Calculated properties

When the reaction [C7H17NO2Si]H* + Hf(NMe2)4 → [C7H17NO2Si]Hf(NMe2)3* + HNMe2 (Hf(NMe2)4 = tetrakis(dimethylamido)hafnium) at a full inhibitor layer of (3-aminopropyl)triethoxysilane (bound by APTES + H* → SiC7H18NO2* + C2H6O; 1.4 per nm²) on amorphous SiO2 with 4.1 OH per nm² (1.45 nm² cell, gas at 10 Pa) is calculated with transition-state theory on ωB97M-V//r²SCAN+rVV10 (remark: not checked against measurements; a higher saddle may lie on the way; one patch of a glass that a learned potential made; the slab has a lower form; with estimated vibrations), the log10 of the net rate per site in s⁻¹, ignoring competing reactions (150 °C) is 0.4, the log10 of the net rate per site in s⁻¹, ignoring competing reactions (250 °C) is -0.2 and the log10 of the net rate per site in s⁻¹, ignoring competing reactions (350 °C) is -0.6.

When the reaction [C4H10O3Si]H* + Ru(EtCp)2 → [C4H10O3Si]Ru(EtCp)* + EtCpH (Ru(EtCp)2 = bis(ethylcyclopentadienyl)ruthenium) at a full inhibitor layer of butyltrihydroxysilane (bound by Si(nBu)(OH)3 + NH2* → SiC4H11O3* + NH3; 3.4 per nm²) on amorphous Si3N4 with 4.3 NH2 and 4.3 NH per nm² (1.16 nm² cell, gas at 10 Pa) is calculated with transition-state theory on ωB97M-V//r²SCAN+rVV10 (remark: not checked against measurements; its edge-sharing tetrahedra may be unusually reactive; one patch of a glass that a learned potential made; the slab has a lower form; with estimated vibrations), the log10 of the net rate per site in s⁻¹, ignoring competing reactions (150 °C) is -28.3, the log10 of the net rate per site in s⁻¹, ignoring competing reactions (250 °C) is -23.2 and the log10 of the net rate per site in s⁻¹, ignoring competing reactions (350 °C) is -19.7.

When the reaction [C2H3O2]* + HfI4 → I* + [C2H3O2]HfI3* at a full inhibitor layer of acetic acid (bound by AcOH → C2H3O2* + ½ H2; 7.6 per nm²) on bare Ru(0001) slab (supercell area 1.57 nm², p_gas = 10 Pa) is calculated with transition-state theory on r²SCAN+rVV10 (remark: not checked against measurements; a chelated product may be lower; a product has no bond to the surface, and might desorb; with estimated vibrations), the log10 of the net rate per site in s⁻¹, ignoring competing reactions (150 °C) is -17.4, the log10 of the net rate per site in s⁻¹, ignoring competing reactions (250 °C) is -14.3 and the log10 of the net rate per site in s⁻¹, ignoring competing reactions (350 °C) is -12.2.

When the reaction AlCl3 → AlCl2* + Cl* at a full inhibitor layer of (dimethylamino)trimethylsilane (bound by SiMe3(NMe2) → SiC5H14N* + ½ H2; 2.0 per nm²), less one molecule per cell, on bare W(110) (1.48 nm² cell, gas at 10 Pa) is calculated with transition-state theory on r²SCAN+rVV10 (remark: not checked against measurements; the product can fall back, so it assumes a further step that takes 1 s; with estimated vibrations), the log10 of the net rate per site in s⁻¹, ignoring competing reactions (150 °C) is -0.7, the log10 of the net rate per site in s⁻¹, ignoring competing reactions (250 °C) is -0.5 and the log10 of the net rate per site in s⁻¹, ignoring competing reactions (350 °C) is -0.4.